scission of surface-bound Al(C₂H₅)₃F into surface-bound Al(C₂H₅)₂F and C₂H₅ on the Al/Rh termination of RhAl(110) | rev-vdW-DF2 (remark: this method missed its lab check; a bond is so stretched that an adsorbate may be little more than its pieces) | activation barrier from the adsorbed reactant 0.12 eV
reaction Ru(C6H6)(chd)* → Ru(cyclo[CCHCHCHCHCH])(chd)* + H* on Ru(0001) precovered with 7.5 H per nm², 1.59 nm² cell, chd: 1,3-cyclohexadiene | rev-vdW-DF2 (remark: this method missed its lab check on clean surfaces' barriers) | activation barrier from the adsorbed reactant 0.83 eV | energy of the transition state less that on the clean surface, both relative to the gas 0.29 eV
WBr₅* → WBr₄* + Br* on the Si-terminated tetragonal WSi₂(112) surface | RPBE//rev-vdW-DF2 (remark: the barrier may be too low, as DFT didn't follow the whole path; the top lies below the separated reactants or products) | activation barrier from the adsorbed reactant -0.02 eV | energy of the transition state relative to the gas-phase reactant -1.77 eV
reaction AlH(acac)* → AlH* + acac* on Al-terminated θ-CuAl2(001), acac: acetylacetonate | optB88-vdW//rev-vdW-DF2 (remark: the same calculation in rev-vdW-DF2 missed its lab check; the surface itself rearranges) | activation barrier from the adsorbed reactant 0.91 eV
splitting of IrO(CH₂CHCH₂)* into co-products IrO* and CH₂CHCH₂* on the (111) face of iridium | RPBE//rev-vdW-DF2 | activation barrier from the adsorbed reactant 0.45 eV
MoO(NH₃)(OH)(ad) → MoO₂(NH₃)(ad) + H(ad) on β-Mo₂N(001) (Mo/N-terminated) | RPBE//rev-vdW-DF2 | activation barrier from the adsorbed reactant 0.80 eV
dissociation of CH₃CH₂CH₂CH* into CH₃CH₂CH₂C* and H* on the Si-terminated TiSi(210) surface (lattice parameters b < c < a) | rev-vdW-DF2 (remark: this method missed its lab check) | activation barrier from the adsorbed reactant 0.90 eV
splitting of surface-bound PO into adsorbed oxygen and phosphorus atoms on Al/Co-terminated CoAl(110) | RPBE//rev-vdW-DF2 | activation barrier from the adsorbed reactant 0.50 eV
scission of surface-bound Al(CH₂CHCH₂)Cl into surface-bound AlCl and CH₂CHCH₂ on the Al/Ir termination of IrAl(110) | r2SCAN+rVV10//rev-vdW-DF2 (remark: the same calculation in rev-vdW-DF2 missed its lab check) | activation barrier from the adsorbed reactant 0.30 eV
scission of surface-bound CH₂CH into surface-bound CH₂ and CH on the Al/Sc termination of Al₃Sc(111) | r2SCAN+rVV10//rev-vdW-DF2 (remark: the same calculation in rev-vdW-DF2 missed its lab check) | activation barrier from the adsorbed reactant 0.95 eV
elementary step SiH₂SiH₂_ad → 2 SiH₂_ad on Si-terminated NbSi₂(10-12) | RPBE//rev-vdW-DF2 (remark: an adsorbate has partly split) | activation barrier from the adsorbed reactant 0.38 eV
MoCl* → Mo* + Cl* on Si-precovered Mo(321) (16.2 Si/nm²), surface cell area 1.11 nm² | r2SCAN+rVV10//rev-vdW-DF2 (remark: the same calculation in rev-vdW-DF2 missed its lab check on clean surfaces' barriers; the surface itself rearranges) | activation barrier from the adsorbed reactant 0.72 eV | energy of the transition state less that on the clean surface, both relative to the gas 0.98 eV
CH₃C(C)O* ⟶ CH₃CC* + O* at the Si-terminated (011) facet of RhSi (MnP structure type, lattice constants b < a < c) | optB88-vdW//rev-vdW-DF2 (remark: the same calculation in rev-vdW-DF2 missed its lab check) | activation barrier from the adsorbed reactant 1.42 eV
the reaction cyclo[CH2CH2CH2CH2CH2CH2]* → cyclo[CH2CH2CH2CH2CH2CH]* + H* on Ru/Si-terminated CsCl-type RuSi(110) | RPBE//rev-vdW-DF2 (remark: the reactant is unbound in this method, so this means little) | activation barrier from the adsorbed reactant 1.30 eV
the reaction CH3CCH* → CH3CC* + H* on Si-terminated C49-TiSi2(021) (axes a < c < b) | rev-vdW-DF2 (remark: this method missed its lab check) | activation barrier from the adsorbed reactant 0.46 eV | energy of the transition state relative to the gas-phase reactant -1.78 eV
the reaction CH2NH2* → CH2* + NH2* on Rh(111) | rev-vdW-DF2 (remark: this method missed its lab check) | activation barrier from the adsorbed reactant 1.52 eV
the reaction AlH(acac)* → Al(acac)* + H* on Al/Ni-terminated NiAl(110), acac: acetylacetonate | r2SCAN+rVV10//rev-vdW-DF2 (remark: the same calculation in rev-vdW-DF2 missed its lab check) | activation barrier from the adsorbed reactant 0.12 eV
decomposition SiF₃I* → SiF₂I* + F* over Si-terminated PtSi(011), indexed with b < a < c | optB88-vdW//rev-vdW-DF2 (remark: the same calculation in rev-vdW-DF2 missed its lab check; further bonds break past the saddle) | activation barrier from the adsorbed reactant 0.83 eV | energy of the transition state relative to the gas-phase reactant 0.38 eV
reaction SiH₃SiH* → SiH₃* + SiH* on Si-terminated IrSi(011) (axes b < a < c) | r2SCAN+rVV10//rev-vdW-DF2 (remark: the same calculation in rev-vdW-DF2 missed its lab check) | activation barrier from the adsorbed reactant 0.55 eV
H–N bond cleavage in adsorbed NH on Co(0001), leaving H* and N* | rev-vdW-DF2 (remark: this method missed its lab check) | activation barrier from the adsorbed reactant 1.19 eV
CH₂CHNH₂(a) → CHCHNH₂(a) + H(a) on the Si-terminated (111) face of NiSi₂ | rev-vdW-DF2 (remark: this method missed its lab check) | activation barrier from the adsorbed reactant 1.25 eV | energy of the transition state relative to the gas-phase reactant 0.17 eV
reaction Ti(N(CH3)2)(NH3)(Cp)* → Ti(NH3)(Cp)* + N(CH3)2* on N/Ti-terminated TiN(100) | r2SCAN+rVV10//rev-vdW-DF2 (remark: the same calculation in rev-vdW-DF2 missed its lab check; a lower path, on which other bonds change too, may exist) | activation barrier from the adsorbed reactant 1.42 eV
the reaction SiHCH3* → SiCH3* + H* on Si-terminated TaSi2(10-12) | optB88-vdW//rev-vdW-DF2 (remark: the same calculation in rev-vdW-DF2 missed its lab check; the surface itself rearranges) | activation barrier from the adsorbed reactant 0.21 eV
CH₂NH₂* → CH₂NH* + H* on Co/Si-terminated CoSi(100) | rev-vdW-DF2 (remark: this method missed its lab check) | activation barrier from the adsorbed reactant 1.32 eV
the reaction SiCl3N(CH3)2* → SiCl2N(CH3)2* + Cl* on Si-terminated Mo3Si(110) | RPBE//rev-vdW-DF2 (remark: an adsorbed state has a lower form, perhaps behind a barrier; the reactant is unbound in this method, so this means little) | activation barrier from the adsorbed reactant 0.66 eV
elementary step Ta(NH₂)F* → Ta(HF)(NH)* on the N termination of ε-TaN(10-11) | RPBE//rev-vdW-DF2 | activation barrier from the adsorbed reactant 2.57 eV